First-principles data

crystal & symmetry & functional & square root of the per-axis mean-square displacement (MSD) of Cu at 0 K [Å] & square root of the per-axis mean-square displacement (MSD) of Co at 0 K [Å] & square root of the per-axis mean-square displacement (MSD) of Al at 0 K [Å] & square root of the per-axis mean-square displacement (MSD) of O at 0 K [Å] \\
\hline
CuCoAlO4 & P4122 & r2SCAN+U & 0.035 & 0.039 & 0.042 & 0.050 \\